DFT results

| formula | symmetry | system | functional | remark | result |
|---|---|---|---|---|---|
| beta-Si3N4 | P63/m | Nb on Si's site, charge 0, spin 1/2, about Cs symmetry, nucleus: N with 2 Si at 1.69 to 1.70 Å and 1 Nb at 1.95 Å, 1.95 Å from the atom with the most spin | PBEsol on HSE06 geometries | - | isotropic hyperfine parameter A_iso of ¹⁴N -3.95 MHz; nitrogen-14 anisotropic hyperfine parameter (A∥ − a)/2 1.23 MHz; ¹⁴N nuclear quadrupole coupling constant 0.89 MHz; local spin population from Voronoi analysis 0.032 electrons |
| h-BN | - | N_B–B_N pair, at the measured lattice, charge +1, spin 1/2, about Cs symmetry, nucleus: N with 3 B at 1.41 to 1.46 Å, 2.92 Å from the atom with the most spin | PBEsol on HSE06 geometries | - | isotropic hyperfine parameter A_iso of ¹⁴N 1.20 MHz; nitrogen-14 anisotropic hyperfine parameter (A∥ − a)/2 3.10 MHz; ¹⁴N nuclear quadrupole coupling constant -1.09 MHz; local spin population from Voronoi analysis 0.061 electrons |
| wurtzite GaN | P6_3mc, No. 186 | Au_i defect, charge 0, spin 1/2, about C1 symmetry, nucleus: N with 4 Ga at 1.90 to 1.96 Å, 1.9 Å from the atom with the most spin | DD-PBE0 on HSE06 geometries | - | isotropic hyperfine parameter A_iso of ¹⁴N 26.8 MHz; nitrogen-14 anisotropic hyperfine parameter (A∥ − a)/2 3.53 MHz; ¹⁴N nuclear quadrupole coupling constant -1.19 MHz; local spin population from Voronoi analysis 0.071 electrons |
| w-AlN | - | Li_Al–Ga_Al pair, charge +1, spin 3/2, about Cs symmetry, nucleus: N with 2 Al at 1.89 Å, 1 Ga at 1.96 Å and 1 Li at 2.08 Å, 3.48 Å from the atom with the most spin | r²SCAN on HSE06 geometries | in a test radical the isotropic part was over 25% off the all-electron value | isotropic hyperfine parameter A_iso of ¹⁴N 13.0 MHz; nitrogen-14 anisotropic hyperfine parameter (A∥ − a)/2 10.2 MHz |